Crystal, Symmetry, Method, Formation energy from the elements [eV/atom]
W2Rh9Zn, P4/mmm, r²SCAN, -0.3
Cs2Cd3F8, C2/m, r²SCAN, -2.6
Y2CuAu3Ge4, P-4m2, r²SCAN, -0.5
HfZrSbAs, P-3m1, r²SCAN, -1.0
VMnGa5, Cmmm, r²SCAN, -0.2
Rb2HgU3Se8, P1, r2SCAN+rVV10, -1.3
SrCu8As4, I4/m, r²SCAN, -0.2
BaAl2As2, P2_1/c, r2SCAN+rVV10, -0.9
Pa2O2SeS2, R-3m, r2SCAN+rVV10, -2.6
YAl2CmO6, Imm2, r²SCAN, -3.5
Ti2Rh3Ir3, Pm, r²SCAN, -0.7
Ca2GeS4, Fddd, r2SCAN+rVV10, -1.6